Calculated properties

Task: estimate the r2SCAN result for cubic Cu4As6N12O in I-43m.
Answer: magnetization M 0.17 μ_B/atom

Q: What does PBEsol give for FeCuAl in P4/nmm (spins up-down-up-down)?
A: The magnetization M is 0.00 μ_B/atom.

Task: estimate the TASK result for trigonal W3VSe7Te in P3m1.
Answer: magnetization M 0.08 μ_B/atom

Q: What does TASK give for orthorhombic CoPtFe5Mn in Amm2?
A: The magnetization M is 2.51 μ_B/atom.